Calculated properties

## isolated neutral Ne–Ir atom pair, lowest state found, impact parameter b = 0, vs. E<sub>cm</sub>
scalar-relativistic ωB97M-V results
remark: not checked against measurements
distance of closest approach at 300 eV: 0.732 Å
distance of closest approach at 1000 eV: 0.521 Å
distance of closest approach at 3000 eV: 0.3563 Å

## gas-phase reaction ZnCl2(OH2) → ZnCl2 + H2O
ωB97M(2)//PBE0-D3(BJ) results
remark: not checked against measurements
reaction enthalpy for bond cleavage at 298 K: 54.3 kJ/mol

## wurtzite GaN doped with Hf (12.5% of cation sites), charge-compensated by cation vacancies (4.17% of cation sites), relaxed lattice parameters and positions (zero stress), one Ga<sub>40</sub>Hf<sub>6</sub>N<sub>48</sub> SQS, no configurational averaging
DFT (r2SCAN) results
remark: the same calculation in HSE06 missed its lab check
computed band gap (counting any defect levels): 1.92 eV

## amorphous HfO<sub>2</sub> with 6.7 OH per 100 Å² of surface, reaction O-H* + APTES → O-Si(OEt)2(C3H8N)* + EtOH (APTES = (3-aminopropyl)triethoxysilane), A = 1.19 nm², P = 10 Pa
transition-state theory on HSE06-D3(BJ)//r²SCAN+rVV10 results
remark: not checked against measurements; one patch of a glass that a learned potential made; with estimated vibrations
Arrhenius desorption energy E<sub>des</sub> of the gaseous product, T = 250 °C: 0.62 eV
lg(k<sub>des</sub>/s⁻¹) for gaseous product desorption, T = 250 °C: 10.3

## the reaction Ti(CH3)2Cp2(g) + 7 AlH3(N(CH3)3)(g) → Al3Ti(s) + 2 AlCp(g) + 2 AlH2(CH3)(g) + 7 N(CH3)3(g) + 17/2 H2(g)
CCSD(T) with measured sublimation enthalpies and rev-vdW-DF2's formation energy of the solid results
298 K reaction enthalpy: 4.40 eV

## amorphous MoO<sub>3</sub>, OH coverage 4.1 nm⁻² (native MoOx model), MoCl5 adsorbed on a full inhibitor layer of ethanol (bound by EtOH + OH* → C2H5O* + H2O; 3.4 per nm²), less one molecule per cell,, supercell area of 1.46 nm²
r²SCAN+rVV10 results
remark: one patch of a glass that a learned potential made
nearest-neighbor distance from the molecule's Cl to surface Mo: 2.50 Å
nearest-neighbor distance from the molecule's Mo to surface O: 1.82 Å
precursor Mo height above the top non-hydrogen atom of the undisturbed layer: 0.6 Å
Bader charge of the adsorbate: -0.28 e

## the gas-phase dissociative ionization e⁻ + AlMe3(PH3) → AlMe2(PH3)⁺ + CH3 + 2 e⁻
PBE0-D3(BJ)//ωB97X-D3(BJ) results
remark: not checked against measurements
reaction threshold energy from thermochemistry at 0 K: 8.67 eV

## monoclinic (P21/c) HfO2 with Co on 6.25% of the cation sites and compensating vacancies on 3.12% of the O sites, stress-free, one quasi-random Hf30Co2O62 cell
hybrid DFT (HSE06) results
remark: not checked against measurements
shortest pseudocubic lattice parameter: 5.134 Å
intermediate axis length of the pseudocubic unit cell: 5.161 Å
max(a<sub>pc</sub>, b<sub>pc</sub>, c<sub>pc</sub>): 5.298 Å

## Rh single atom on pristine 1T-phase HfS<sub>2</sub> monolayer, free-standing
r²SCAN+rVV10 results
remark: not checked against measurements
out-of-plane migration barrier through the layer from the landing site: 2.48 eV

## bare alpha-Al<sub>2</sub>O<sub>3</sub> (0001), C atom (in C6H16NSi; bonded to 3 H and C; one of 4 alike) of reacted SiH3(NiPr2) (split into C6H16NSi (on Al and O) and H (on Al)), adsorbed at a surface density of 0.73 × 10¹⁴ per cm²
PBEsol ΔSCF on r²SCAN+rVV10 geometries results
remark: not checked against measurements; other products may be lower
chemical shift ΔE<sub>b</sub> of the carbon 1s binding energy relative to carbon bonded to 3 hydrogen atoms and to carbon in SiH<sub>3</sub>(NiPr<sub>2</sub>) vapour: -0.39 eV

## Nb<sub>3</sub>Se<sub>4</sub> (space group P6<sub>3</sub>/m), r²SCAN geometry
PBEsol + Boltzmann transport with a constant mean free path results
remark: not checked against measurements
orbital contribution to the transverse MR ratio (3-axis avg., B·λ = 100 T·nm): 1.8 %
orbital contribution to the transverse MR ratio (3-axis avg., B·λ = 1000 T·nm): 68 %
longitudinal Lorentz-force magnetoresistance Δρ/ρ<sub>0</sub> (three-axis mean, B × mean free path = 100 T nm): 0.88 %
longitudinal Lorentz-force magnetoresistance Δρ/ρ<sub>0</sub> (three-axis mean, B × mean free path = 1000 T nm): 29 %

## bare (110) face of tungsten, trimethylaluminium adsorbed on a full inhibitor layer of butanethiol (bound by BuSH → C4H9* + S* + ½ H2; 2.7 per nm²), less one molecule per cell,, A = 1.48 nm², P = 10 Pa
transition-state theory on optB88-vdW//r²SCAN+rVV10 results
remark: not checked against measurements; with estimated vibrations
log10 of the equilibrium fractional coverage by the intact molecule at 250 °C, ignoring reactions: -0.2

## near-interface N-Ga3 dangling bond for SiO<sub>2</sub> on GaN(1-100), 0.8 Å into the GaN from interface 1, total charge 0, reaction: N• + H2 → N-H + H
LC-ωPBE results
remark: one path at one site in one model; not checked against measurements
forward energy barrier: 0.16 eV

## CF<sub>3</sub>COOH on the mono-H-terminated diamond(100)-(2×1) surface, one H per dimer atom, adsorbed as the whole molecule, 0.99 per square nanometre
ωB97M-V//r²SCAN+rVV10 results
remark: not checked against measurements
E<sub>ad</sub> (negative values indicate attraction to the surface): -0.38 eV

## Hf2Ge (space group I4/mcm), r2SCAN structure
LAK + Boltzmann transport with a constant mean free path results
remark: the same calculation in r2SCAN missed its lab check; so anisotropic that a polycrystal's value can lie far from the mean
apparent carrier concentration from the magnitude of the mean Hall coefficient at 295 K: 1.28 ×10²² cm⁻³
μ<sub>Hall</sub>/ℓ (T = 295 K, MFP ℓ in nm): 2.49 cm2/V·s

## atomic F adsorbed on bare NiSi(010), in the setting Pnma, whose b is the shortest axis, adsorbate surface density 0.89 × 10¹⁸ m⁻²
RPA@PBEsol//r²SCAN+rVV10 results
remark: not checked against measurements; the thin slab distorts; the surface is metastable, as it has a lower form
E<sub>ad</sub> (negative values indicate attraction to the surface): -4.97 eV

## hydroxylated anatase TiO2(001), with 4.7 terminal OH per nm², etch step HCl(g) → Cl (on 1 Ti) + H (on 1 O) (HCl splitting its H-Cl bond, starting over Ti and O), 1.28 nm² cell
HSE06-D3(BJ)//r²SCAN+rVV10 results
remark: not checked against measurements
E<sub>ads</sub> before reaction (negative = bound): -0.32 eV
ΔE from the separated reactants to the product: -0.46 eV

## La-doped wurtzite AlN with La on 16.7% of cation sites, (0001) film, ε<sub>xx</sub> = ε<sub>yy</sub> = +1%, single SQS cell (Al<sub>40</sub>La<sub>8</sub>N<sub>48</sub>), single ferroelectric domain
r²SCAN+rVV10 results
remark: not checked against measurements
elastic tensor component C<sub>11</sub>: 276 GPa
elastic tensor component C<sub>12</sub>: 122 GPa
elastic tensor component C<sub>13</sub>: 102 GPa
elastic tensor component C<sub>33</sub>: 295 GPa
elastic tensor component C<sub>44</sub>: 83 GPa

## substrate-free ZrO<sub>2</sub> film 8 cation layers thick, cut parallel to the (111) plane of the monoclinic P21/c crystal, exchange of one O for 2 F on both faces, 4 per face per 49 Å² cell
one-shot HSE06 on r²SCAN+rVV10 orbitals and geometries results
remark: not checked against measurements
surface energy per unit area (mean of both faces, relative to the crystal and free HF and H2O at 0 K): -0.78 J/m^2
E<sub>rel</sub> w.r.t. bulk monoclinic P21/c, HF(g) and H<sub>2</sub>O(g) at 0 K: -150.8 meV per cation
reaction energy relative to the bare film per O replaced by 2 F, consuming HF and releasing H<sub>2</sub>O (negative if favorable): -1.561 eV
ionisation energy minus that of the adsorbate-free film (taken from the bulk valence band edge, mean of both sides): 2.56 eV

## Langmuir–Hinshelwood step SiH<sub>4</sub>* + Cl* → SiH<sub>3</sub>* + HCl* on the Si-terminated (10-11) plane of hexagonal-phase MoSi<sub>2</sub>
r²SCAN+rVV10//rev-vdW-DF2 results
remark: not checked against measurements
ΔE<sub>rxn</sub> (species adsorbed separately): 0.50 eV

## AuCu<sub>3</sub> (space group Pm-3m), slip by 1/2[1-10] on the (111) plane, slip between atomic layers 2.09 Å apart, 3% compression along the plane normal, energies as enthalpies at fixed normal stress
DFT (r2SCAN) results
remark: not checked against measurements
unstable stacking fault energy γ<sub>usf</sub> with relaxation only normal to the slip plane: 692 mJ/m²
normalised shear displacement at the peak of the γ-line, out-of-plane relaxation only: 0.53
theoretical shear strength from the maximum slope of the γ-surface slip path, with relaxation only perpendicular to the slip plane: 8.13 GPa
generalized stacking fault energy (GSFE) at the end of the slip path, relaxed only normal to the fault plane: 170 mJ/m²

## CsCl-type AlRu, iron substitutional on aluminum
DFT-PBEsol results
remark: not checked against measurements
relaxation volume: -1.7 Å3
solute local moment: 2.4 μ_B
defect-induced change in total magnetic moment: 2.8 μ_B
rate of change of formation energy with (001) in-plane biaxial tensile strain: 24 meV/%
strain coefficient of the formation energy for uniaxial stress along [100], tension positive: 8 meV/%

## the reaction HCN* → CN* + H* on Co(0001)
RPBE//rev-vdW-DF2 results
remark: not checked against measurements
ΔE<sub>rxn</sub> (species adsorbed separately): 0.04 eV

## ZnGaInO<sub>4</sub> (space group P2/m), sulfur substitutional on oxygen, ordered cation arrangement, at the O site with 1 Ga and 3 In nearest neighbours, mean distance 2.15 Å, net magnetization 0 μB in charge state +6 and 1 μB in charge state +5, metastable structure in charge state +6
DD-r²SCAN results
remark: it has rearranged away from the named sites; the same atoms are lower as another defect; one charge is never the lowest (negative U); an unsure charge correction; the carrier changes its orbital on the way; from an extrapolated curve; such barriers missed their lab check, and real ones can be far lower
classical electron capture barrier at charge +6 from the configuration coordinate diagram: 0.02 eV
Marcus electron-capture barrier, q = +6: 0.00 eV
Marcus barrier for hole capture in charge state +5: 0.01 eV

## the gas-phase ligand exchange BCl3 + Al(CH3)3 → BCl2CH3 + Al(CH3)2Cl
r²SCAN-D4//ωB97X-D3(BJ) results
remark: not checked against measurements
H(products) − H(reactants) at 298 K: -114.0 kJ/mol

## gaseous ZrBr2, name: zirconium dibromide
B2GP-PLYP-D3(BJ)//ωB97X-D3(BJ) results
remark: not checked against measurements
adiabatic ionization energy: 7.12 eV
electron affinity (vertical): 1.39 eV

## low-k organosilicate glass (SiCOH) with a 1:1 CH3:Si ratio (Si<sub>22</sub>C<sub>22</sub>O<sub>33</sub>H<sub>66</sub> supercell), reaction Si-CH3 + HCl → Si-Cl + CH4 of one molecule with one Si-CH3 bond, one representative site, d(Si–C) = 1.84 Å, attacked Si bound to 3 O + 1 C, leaving C to 3 H + 1 Si, ∠Si–C–X = 111°, 111°, 111°
PBE0-D3(BJ) on r²SCAN+rVV10 geometries results
remark: not checked against measurements; the glass is a bond-switching model
pre-reaction complex (PRC) formation energy from the free gas molecule and the empty glass host: -0.49 eV

## self-trapped holes (a peroxide at charge +2) in amorphous In-Ga-Zn oxide (In:Ga:Zn = 5:1:6), on atoms within a few Å of an O site at the top of the valence band, originally bonded to Zn at 1.87 Å, Zn at 1.87 Å, Zn at 1.93 Å, Fermi level at the conduction band minimum, against the perfect film
HISS results
remark: a learned potential made the glass; not checked against measurements, and a related check on crystals missed; one site in one model
formation energy of the defect in the +2 charge state: 3.66 eV

## amorphous SiO<sub>2</sub> with 4.1 OH per 100 Å² of surface, reaction O-H* + HfI4 → O-HfI3* + HI, supercell area of 1.45 nm²
r²SCAN+rVV10 results
remark: one patch of a glass that a learned potential made; the slab has a lower form
atoms-in-molecules (AIM) charge of the reacting O atom at the transition state: -1.45 e
atoms-in-molecules (AIM) charge of the reacting H atom at the transition state: 0.32 e
atoms-in-molecules (AIM) charge of the reacting Hf atom at the transition state: 2.27 e
atoms-in-molecules (AIM) charge of the reacting I atom at the transition state: -0.38 e

## a-InGaZnO (In:Ga:Zn = 10:1:1), O atom (bonded to 4 In; 2.74 Å from the defect) (the higher in coupling of 2 such) at an O vacancy holding one H (charge +1; as H on metal; the missing O was bonded to 4 In; nearest metals In at 2.2 Å, In at 2.2 Å, In at 2.3 Å, In at 2.3 Å and In at 3.4 Å)
HSE06 on r²SCAN geometries results
remark: such values missed their lab check; a learned potential made the glass
¹⁷O quadrupole coupling constant (C_Q): 2.98 MHz

## gaseous CdF⁻, singlet, anion of: cadmium monofluoride
ωB97X-D3(BJ) results
Cd–F distance: 2.197 Å

## Al(CH<sub>2</sub>CHCH<sub>2</sub>)(C<sub>2</sub>H<sub>5</sub>)(a) → Al(CH<sub>2</sub>CHCH<sub>2</sub>)(a) + C<sub>2</sub>H<sub>5</sub>(a), CoAl(110), Al/Co termination
rev-vdW-DF2 results
remark: this method puts whole depositions too far uphill
ΔE<sub>rxn</sub> (species adsorbed separately): 0.18 eV